Simulation summary

When Ti substituting for Zn (site 2 of 2) in Zn3V2O8 (Cmce) (1 in 6) is calculated with r²SCAN+D3(BJ)-ATM, the net spin moment of the cell is 2 μB and the largest spin moment on one atom is 0.645 μB. We ran MACE-MPA-0 (machine-learned potential) on La₈Ir₃ (R-3) and found that its bulk modulus is 28 GPa. We ran DFT-r2SCAN on a P dopant on a Te site (next to 2 V and 1 Zr) in a sheet of Zr₂VS₄Te₂ (1 in 6) and found that its density of states within about 0.4 eV of the Fermi level is 0.271 states/eV per atom, its spin polarisation near the Fermi level is 65.62 %, its net spin moment of the cell is 2.68 μB and its largest spin moment on one atom is 1.131 μB. We ran DFT-PBEsol on RuCo₄Cu₃ (Pmmm) and found that its density of states within about 0.4 eV of the Fermi level is 1.228 states/eV per atom, its spin polarisation near the Fermi level is -40.80 % and its largest spin moment on one atom is 1.592 μB. We ran DFT-PBEsol on the (11-20) surface of V3AgS6 (R-3) (5.5 Å film) and found that its mean distance to the nearest neighbour is 2.254 Å, its distance between the film's outermost nuclei is 5.239 Å and its shortest distance between two atoms is 2.191 Å. When scheelite-type erbium vanadate is calculated with DFT-PBEsol, the energy of formation is -2.95 eV per atom. We ran EAM (force field) on MgZrPdAg (F-43m) (remark: without LO-TO splitting) and found that its top optical phonon is 288 cm⁻¹. We ran MACE-MPA-0 (machine-learned potential) on a Mg dopant on an In site (site 1 of 3) in In₃GaAl₃P₇ (R3m) (1 in 9) and found that its substitution energy is -0.52 eV. When an Au dopant on a Pd site (14-fold site) in Pd₃B (Pnma) (1 in 24) is calculated with DFT-HSE06, the density of states within about 0.4 eV of the Fermi level is 0.277 states/eV per atom. When the YScPd₂(1 1 0) surface (P4/mmm) (7.1 Å film) is calculated with DFT (LDA) (remark: doubtful: it includes the strain energy of another functional's geometry), the surface energy is 1.27 J/m². We ran DFT-HSE06 on ZnInAlTe₄ (I-4) and found that its calculated widest gap near the Fermi level is 1.937 eV and its calculated gap between filled and empty levels is 1.937 eV. When MnFePtAl₃ (I4/mmm) is calculated with BEEF-vdW (remark: doubtful: it includes the strain energy of another functional's geometry), the energy of formation is -0.50 eV per atom. When a Fe dopant on a Pt site in ZrPtS₃Te (P3m1) (1 in 4) is calculated with r²SCAN+rVV10, the lattice constant a is 3.688 Å, the lattice constant c is 11.67 Å, the mean distance from the doped site to its 6 nearest neighbours is 2.561 Å and the change in volume per atom is -0.379 %. We ran HSE12 on a (11-20) slab of barium nickel trioxide (BaNiO₃) (P6₃mc) (5.6 Å film) and found that its ionization potential is 6.35 eV. We ran DFT-PBEsol on the (010) surface of TiSi (Cmcm) (4.7 Å film) and found that its surface energy is 1.90 J/m². We ran DFT-r2SCAN on Ru₄FeAl₅ (P4/mmm) (remark: doubtful) and found that its energy of formation is -0.63 eV per atom. We ran MS-B86bl on the Sc₂CoAl₄Ge₂(1 0 0) surface (I4/mmm) (8.0 Å film) and found that its work function is 4.07 eV. When a neutral vacancy on the W sublattice (site 3 of 3) in TaW₃S₅Se₃ (P3m1) (36-atom cell) is calculated with r²SCAN+D3(BJ), the mean outward shift of the defect site's first shell of neighbours is 0.024 Å and the largest shift of a host atom is 0.171 Å. We ran DFT (LDA) on a sheet of MnS6F2 (C2/m) (1 layer) (remark: not the ground state) and found that its net moment is 0.56 μB per atom. We ran vdW-DF-cx on an Y dopant on a Mg site (6-fold site) in Mg₃Nb₆O₁₁ (P-3m1) (1 in 6) (remark: doubtful: it includes the strain energy of another functional's geometry) and found that its substitution energy is -0.57 eV. We ran HSEsol on the Au₅Zn₂Ga₂(1 1 0) surface (C2/m) (7.8 Å film) and found that its calculated band gap is 0.00 eV. We ran MACE-MPA-0 (machine-learned potential) on a neutral vacancy on the In sublattice (site 1 of 3) in Ba₂Zn₃In₄Sn (P-4m2) (30-atom cell, from the pure elements) and found that its defect formation energy is 1.10 eV. When a neutral vacancy on the Ti sublattice (site 2 of 2) in TiSi₂C₃ (Cm) (48-atom cell, from the pure elements) is calculated with r²SCAN-L (remark: doubtful: it includes the strain energy of another functional's geometry), the defect formation energy is 6.19 eV. When PdAuNiSn₂ (P3m1) is calculated with DFT-PBEsol, the bulk modulus is 129 GPa.